crystal	symmetry	case	method	remark	result
bare W(110)	-	MoF6 adsorbed on a full inhibitor layer of pyridine (bound by pyridine → C5H4N* + ½ H2; 4.7 per nm²), 1.48 nm² cell	r²SCAN+rVV10	the adsorbed precursor is ionized, so this holds only at about one per cell	d_min(F_molecule–H_inhibitor) 2.13 Å; precursor Mo height above the top non-hydrogen atom of the undisturbed layer 2.3 Å; Bader charge of the adsorbate -0.98 e
AlN(10-10), with one F on each top Al and one H on each top N, after adsorbing 8.6 HF per nm²	-	reaction HF(g) → HF(surface, split or whole), 0.93 nm² cell	HSE06//r²SCAN+rVV10	not checked against measurements; a rebuilt layer, which a real surface needn't reach	ΔE_r averaged over coverage from 0 to this value -1.23 eV; average ΔE of reaction over the coverage range from 6.5 per nm² to the present coverage -1.73 eV
LaPd	Cmcm	-	PBEsol + Boltzmann transport	the same calculation in r2SCAN missed its lab check	electron-phonon resistivity at 673 K along [100] 49.6 micro-ohm cm; ρ_b(673 K), phonon-limited 61.2 micro-ohm cm; ρ_ph along the c axis at 673 K 37.2 micro-ohm cm; orientationally averaged phonon-limited resistivity at 673 K 47.3 micro-ohm cm
O_i in amorphous InGaZnO4	-	at a site where it rests at charge 0 as a peroxide ion, with O bonded to Ga at 1.86 Å, and O bonded to Zn at 2.01 Å, In at 2.15 Å	DD-PBE0	a learned potential made the glass; not checked against measurements, and a related check on crystals missed; one site in one model	transition level ε(−2/0) measured down from the CBM 1.33 eV; transition level ε(−2/0) measured from the VBM 2.18 eV